Calculated properties

monoclinic Ti₃VO₈ (Cm), -1.5% biaxial strain parallel to (001) / DFT (PBE) / cell volume per atom: 11.9 Å3/atom
hexagonal Ti₂AlN (P6₃/mmc), +0.5% biaxial strain parallel to (101̄0) / SevenNet-0 (machine-learned potential) / cell volume per atom: 13.4 Å3/atom